Simulation summary

Q: What does DFT-PBEsol give for Ca3Ag4In2 (C2/m) (-1.2% uniaxial strain along [100])?
A: The calculated band gap is 0.00 eV.

Task: estimate the DFT-r2SCAN result for Ti2HfMoC4 (C2/m) (-0.75% biaxial strain in the (001) plane).
Answer: calculated band gap 0.00 eV

Q: What does LC-ωPBE give for Ga5Al3TeSe7 (P3m1) (-0.75% biaxial strain in the (0001) plane)?
A: The calculated band gap is 5.37 eV.

Task: estimate the DFT-HSE06 result for Mg₃V₂Se₈ (R3̄m, #166).
Answer: calculated band gap 0.84 eV

Task: estimate the DFT-r2SCAN result for Mg₂ScN (R3̄m, #166).
Answer: calculated band gap 0.00 eV

Q: What does rev-vdW-DF2 give for Cu₂SnGeO₆ (Pmm2, #25) (under biaxial strain of -0.5% in the (001) plane)?
A: The calculated band gap is 0.00 eV.

Task: estimate the evGW0@PBEsol result for C₅H₅ClIN (P2₁/m, #11).
Answer: calculated band gap 4.84 eV

Q: What does rMS-RPBEl give for Au₃Mg₄ (I4/mmm, #139)?
A: The calculated band gap is 0.00 eV.

Task: estimate the LDA+U result for MnSn₂O₂Cl₂ (C2/m, #12) (two-up, one-down spin sequence).
Answer: calculated band gap 1.46 eV

Task: estimate the DD-r2SCANH result for In6MoO12 (R-3).
Answer: calculated band gap 4.02 eV

In experiments on unstrained LiTaO3 (R3c), the band gap is 4.7 eV.
Task: estimate the DFT-r2SCAN result for LiTaO3 (R-3c) (+2.25% shear strain between [0001] and [1-100]).
Answer: calculated band gap 3.72 eV

Q: What does M06-SX give for Zr2MoAu (P4/mmm)?
A: The calculated band gap is 0.00 eV.

Task: estimate the GW (G0W0@PBEsol) result for carbon ditelluride (Pa3̄, #205).
Answer: calculated band gap 2.27 eV

Task: estimate the DFT (LDA) result for half-Heusler ZrPdPb (F4̄3m, #216) (remark: doubtful: the cell isn't fully relaxed).
Answer: calculated band gap 0.00 eV

Task: estimate the DFT-HSE06 result for AgH2OCl (Pmma).
Answer: calculated band gap 2.95 eV

Task: estimate the DFT-PBEsol result for LiCuAlGaSe₄ (Ama2, #40).
Answer: calculated band gap 0.43 eV